Computed values

r2SCAN+U gives cubic SnCrCsCl₆ (F-43m) a total magnetic moment per atom of 0.00 μ_B/atom.
DFT-PBE gives epsilon-In₂S₃ a total magnetic moment per atom of 0.00 μ_B/atom.
DFT-r2SCAN gives hexagonal Ir₃Ti₂Sc₃ (P6₃/mcm) a total magnetic moment per atom of 0.09 μ_B/atom.
DFT-r2SCAN gives rhombohedral SnRbF₃ (R3m) a total magnetic moment per atom of 0.00 μ_B/atom.
DFT-r2SCAN predicts that LiC2O2 (C2/m) has a total magnetic moment per atom of 0.00 μ_B/atom.
DFT-r2SCAN predicts that Hf2Ni2Sn (Immm) has a total magnetic moment per atom of 0.00 μ_B/atom.
r2SCAN+rVV10 predicts that tetragonal PtNi₂Fe (I4/mmm) has a total magnetic moment per atom of 1.26 μ_B/atom.
DFT-PBE gives orthorhombic Sn₂AlSr₂Li (Pmc2₁) a total magnetic moment per atom of 0.00 μ_B/atom.
DFT-r2SCAN predicts that LiBO2 (C222) has a total magnetic moment per atom of 0.00 μ_B/atom.
DFT-r2SCAN gives cubic MgLiKSi (F-43m) a total magnetic moment per atom of 0.00 μ_B/atom.
DFT-r2SCAN predicts that tetragonal FeBa₂F₆ (I4/mmm) has a total magnetic moment per atom of 0.00 μ_B/atom.
DFT-r2SCAN gives hexagonal Fe₄TiSc (P6₃mc) a total magnetic moment per atom of 1.15 μ_B/atom.
DFT-r2SCAN gives orthorhombic GaWB (Cmcm) a total magnetic moment per atom of 0.00 μ_B/atom.
DFT-HSE06 predicts that trigonal HfLu₂O₄F₂ (P-3m1) has a total magnetic moment per atom of 0.00 μ_B/atom.
DFT-r2SCAN predicts that 12R-AlNaCs₂F₆ has a total magnetic moment per atom of 0.00 μ_B/atom.
DFT-PBE gives orthorhombic TaLi₃S₄ (Pmn2₁) a total magnetic moment per atom of 0.00 μ_B/atom.
DFT-r2SCAN gives rhombohedral AgSbSe₂ (R-3m) a total magnetic moment per atom of 0.00 μ_B/atom.
DFT-r2SCAN gives tetragonal Ru₄SrBaAs₄ (P4/mmm) a total magnetic moment per atom of 0.00 μ_B/atom.
r2SCAN+U predicts that monoclinic WCrO₄ (C2/m) has a total magnetic moment per atom of 0.00 μ_B/atom.
DFT-r2SCAN gives hexagonal AuNaSb (P6₃/mmc) a total magnetic moment per atom of 0.15 μ_B/atom.
r2SCAN+rVV10 gives Tl2PbTe2 (R-3m) a total magnetic moment per atom of 0.00 μ_B/atom.
DFT-PBE predicts that HfGe2 (Cmcm) has a total magnetic moment per atom of 0.00 μ_B/atom.
DFT-r2SCAN gives BaFeAs2 (Imm2) a total magnetic moment per atom of 0.00 μ_B/atom.
DFT-PBE predicts that γ-Ti3O5 (C2/c) has a total magnetic moment per atom of 0.00 μ_B/atom.